amorphous SiOCN with 11 at.% H (Si₄₀O₄₀N₁₈C₁₀H₁₄ model), reaction Si-C + HCl → Si-Cl + H-C of one molecule with one Si-C bond, one typical bond, r(Si–C) = 2.02 Å, CN(attacked Si) = 2 O + 2 C, CN(leaving C) = 4 Si, θ at C = 100°, 110°, 122° relative to the bond
functional: transition-state theory on r2SCAN+rVV10
remark: not checked against measurements; the glass is a bond-switching model; other bonds change too; the highest of 2 saddles; no tunnelling or back reaction
decadic logarithm of the kinetic prefactor in s⁻¹ with the zero-point vibrational term at 900 °C: 12.3

amorphous SiOC (9 at.% C, no H, modeled as Si₄₂C₁₀O₆₄), reaction Si-O + H2S → Si-SH + H-O of one molecule with one Si-O bond, site selected for a low-energy activated complex, Si–O distance 1.68 Å, first shell of 3 O and 1 C for the attacked Si and 2 Si for the leaving O, Si–O–Si = 125°
functional: transition-state theory on r2SCAN+rVV10
remark: not checked against measurements; the glass is a bond-switching model; no tunnelling or back reaction
decadic logarithm of the kinetic prefactor in s⁻¹ with the zero-point vibrational term at 25 °C: 12.1
log10 of the first-order rate constant in s⁻¹ at 400 °C for a molecule adjacent to the bond: 4.4
log10 of the rate in s⁻¹, normalized per bond, at the equilibrium gas loading for 1 bar and 400 °C: 1.6
decadic logarithm of the kinetic prefactor in s⁻¹ with the zero-point vibrational term at 400 °C: 11.5
log10 of the first-order rate constant in s⁻¹ at 900 °C for a molecule adjacent to the bond: 7.2
log10 of the rate in s⁻¹, normalized per bond, at the equilibrium gas loading for 1 bar and 900 °C: 3.3

amorphous SiO₂ (densified), reaction Si-O + H2 → Si-H + H-O of one molecule with one Si-O bond, at one Si–O–Si linkage of 124°, 1.65 Å breaking bond selected for a low-energy final state, target Si bonded to 4 O, leaving O to 2 Si
functional: transition-state theory on r2SCAN+rVV10
remark: not checked against measurements; the glass is a bond-switching model; no tunnelling or back reaction
decadic logarithm of the kinetic prefactor in s⁻¹ with the zero-point vibrational term at 25 °C: 12.3
log10 of the first-order rate constant in s⁻¹ at 400 °C for a molecule adjacent to the bond: -2.7
log10 of the rate in s⁻¹, normalized per bond, at the equilibrium gas loading for 1 bar and 400 °C: -10.1
decadic logarithm of the kinetic prefactor in s⁻¹ with the zero-point vibrational term at 400 °C: 12.0
log10 of the first-order rate constant in s⁻¹ at 900 °C for a molecule adjacent to the bond: 3.4
log10 of the rate in s⁻¹, normalized per bond, at the equilibrium gas loading for 1 bar and 900 °C: -3.0

glassy Zr₂Al₂O₇, reaction Zr-O + NH3 → Zr-NH2 + H-O of one molecule with one Zr-O bond, one representative scissile bond (2.17 Å), attacked Zr centre bound to 7 O, leaving-group O bound to 1 Al and 2 Zr at 97° and 107° to the scissile bond
functional: transition-state theory on r2SCAN+rVV10
remark: not checked against measurements; a learned potential made the glass; other bonds change too; includes the molecule's move from another atom, where it may react more easily; rough, as the saddle's unstable mode wasn't resolved; the attacked bond doesn't fully break; no tunnelling or back reaction
decadic logarithm of the kinetic prefactor in s⁻¹ with the zero-point vibrational term at 25 °C: 14.3
decadic logarithm of the kinetic prefactor in s⁻¹ with the zero-point vibrational term at 400 °C: 13.4
decadic logarithm of the kinetic prefactor in s⁻¹ with the zero-point vibrational term at 900 °C: 13.2

hydrogenated amorphous silicon carbide (SiC:H) with 42% H (modelled as Si40C44H60), reaction Si-H + HBr → Si-Br + H2 of one molecule with one Si-H bond, at one 1.49 Å bond picked for a low product, with the attacked Si bonded to 1 H and 3 C, and the leaving H to 1 Si
functional: transition-state theory on r2SCAN+rVV10
remark: not checked against measurements; the glass is a bond-switching model; no tunnelling or back reaction
decadic logarithm of the kinetic prefactor in s⁻¹ with the zero-point vibrational term at 900 °C: 13.1

amorphous CaMgSi2O6, reaction Si-O + HF → Si-F + H-O of one molecule with one Si-O bond, at one 1.62 Å bond picked for a low transition state, with the attacked Si bonded to 4 O, and the leaving O to 1 Si and 2 Mg at angles of 110° and 120° to the bond
functional: transition-state theory on r2SCAN+rVV10
remark: not checked against measurements; a learned potential made the glass; other bonds change too; the highest of 2 saddles; includes the molecule's move from another atom, where it may react more easily; the attacked bond doesn't fully break; no tunnelling or back reaction
decadic logarithm of the kinetic prefactor in s⁻¹ with the zero-point vibrational term at 25 °C: 13.2
decadic logarithm of the kinetic prefactor in s⁻¹ with the zero-point vibrational term at 400 °C: 13.2
decadic logarithm of the kinetic prefactor in s⁻¹ with the zero-point vibrational term at 900 °C: 13.3

amorphous GeS2, reaction S-S + H2O → S-OH + H-S of one molecule with one S-S bond, at one 2.02 Å bond picked as typical, with the attacked S bonded to 1 S and 1 Ge, and the leaving S to 1 S and 1 Ge at an angle of 105° to the bond
functional: transition-state theory on r2SCAN+rVV10
remark: not checked against measurements; a learned potential made the glass; the highest of 2 saddles; no tunnelling or back reaction
decadic logarithm of the kinetic prefactor in s⁻¹ with the zero-point vibrational term at 25 °C: 13.5
log10 of the first-order rate constant in s⁻¹ at 400 °C for a molecule adjacent to the bond: -8.0
log10 of the rate in s⁻¹, normalized per bond, at the equilibrium gas loading for 1 bar and 400 °C: -11.6
decadic logarithm of the kinetic prefactor in s⁻¹ with the zero-point vibrational term at 400 °C: 12.5
log10 of the first-order rate constant in s⁻¹ at 900 °C for a molecule adjacent to the bond: 0.4
log10 of the rate in s⁻¹, normalized per bond, at the equilibrium gas loading for 1 bar and 900 °C: -3.9

glassy GeSe₂, reaction Ge-Se + H2S → Ge-SH + H-Se of one molecule with one Ge-Se bond, at one Ge–Se–Ge linkage of 81°, 2.38 Å breaking bond selected for a low-energy final state, target Ge bonded to 4 Se, leaving Se to 2 Ge
functional: transition-state theory on r2SCAN+rVV10
remark: not checked against measurements; a learned potential made the glass; no tunnelling or back reaction
decadic logarithm of the kinetic prefactor in s⁻¹ with the zero-point vibrational term at 900 °C: 11.4

glassy TiO₂, reaction Ti-O + CH3OH → Ti-OCH3 + H-O of one molecule with one Ti-O bond, attack at the Ti of one TiO6 unit, 1.97 Å bond taken as typical, leaving O shared by 3 Ti at 102° and 145° to this bond
functional: transition-state theory on r2SCAN+rVV10
remark: not checked against measurements; a learned potential made the glass; other bonds change too; includes the molecule's move from another atom, where it may react more easily; the attacked bond doesn't fully break; no tunnelling or back reaction
decadic logarithm of the kinetic prefactor in s⁻¹ with the zero-point vibrational term at 25 °C: 13.9
decadic logarithm of the kinetic prefactor in s⁻¹ with the zero-point vibrational term at 400 °C: 13.5
decadic logarithm of the kinetic prefactor in s⁻¹ with the zero-point vibrational term at 900 °C: 13.5

amorphous TiSi2O6, reaction Si-O + NH3 → Si-NH2 + H-O of one molecule with one Si-O bond, at one 1.64 Å bond picked for a low transition state, with the attacked Si bonded to 4 O, and the leaving O to 1 Si and 1 Ti at an angle of 140° to the bond
functional: transition-state theory on r2SCAN+rVV10
remark: not checked against measurements; a learned potential made the glass; other bonds change too; includes the molecule's move from another atom, where it may react more easily; rough, as the saddle's unstable mode wasn't resolved; no tunnelling or back reaction
decadic logarithm of the kinetic prefactor in s⁻¹ with the zero-point vibrational term at 25 °C: 11.9
decadic logarithm of the kinetic prefactor in s⁻¹ with the zero-point vibrational term at 400 °C: 12.0
decadic logarithm of the kinetic prefactor in s⁻¹ with the zero-point vibrational term at 900 °C: 12.0

a-Si:H with C_H = 10 at.% (simulation cell: H₁₂Si₁₀₈), reaction Si-Si + CH3OH → Si-OCH3 + H-Si of one molecule with one Si-Si bond, single site chosen for low TS energy: bond length 2.47 Å, attacked Si bound to 4 Si, leaving Si bound to 4 Si at 102°, 104° and 135° to the reacting bond
functional: transition-state theory on r2SCAN+rVV10
remark: not checked against measurements; a learned potential made the glass; other bonds change too; the highest of 3 saddles; includes the molecule's move from another atom, where it may react more easily; no tunnelling or back reaction
decadic logarithm of the kinetic prefactor in s⁻¹ with the zero-point vibrational term at 25 °C: 16.4
log10 of the first-order rate constant in s⁻¹ at 400 °C for a molecule adjacent to the bond: 7.4
decadic logarithm of the kinetic prefactor in s⁻¹ with the zero-point vibrational term at 400 °C: 14.6
log10 of the first-order rate constant in s⁻¹ at 900 °C for a molecule adjacent to the bond: 10.0
decadic logarithm of the kinetic prefactor in s⁻¹ with the zero-point vibrational term at 900 °C: 14.1

hydrogenated amorphous silicon carbon nitride (SiCN:H) with 21 at.% H (model composition Si₄₆N₃₂C₂₆H₂₈), reaction Si-C + H2 → Si-H + H-C of one molecule with one Si-C bond, attack at the Si of one SiN2C2 unit, 1.91 Å bond taken as typical, leaving C attached to 1 H and 3 Si at 97°, 112° and 127° to this bond
functional: transition-state theory on r2SCAN+rVV10
remark: not checked against measurements; the glass is a bond-switching model; other bonds change too; no tunnelling or back reaction
decadic logarithm of the kinetic prefactor in s⁻¹ with the zero-point vibrational term at 25 °C: 10.1
decadic logarithm of the kinetic prefactor in s⁻¹ with the zero-point vibrational term at 400 °C: 10.1
decadic logarithm of the kinetic prefactor in s⁻¹ with the zero-point vibrational term at 900 °C: 10.0